LiMgPdSn-type MnFeCoGa (under biaxial strain of -0.75% in the (001) plane) was studied in r2SCAN, where its density of states N(E) averaged over approximately E_F ± 0.2 eV equals 0.868 states/eV per atom, its average electron speed at the Fermi level equals 2.908 10⁵ m/s, its spin polarization P close to the Fermi level equals -50.23 %, its maximum local spin moment equals 3.189 μ_B and its mean in-plane stress σ_∥ (positive = tensile) equals 3.527 GPa.

orthorhombic Sc2Se2Te (space group Immm) was studied in PBEsol, where its lowest ω_opt(Γ) (< 0 if imaginary) equals 48.09 cm-1.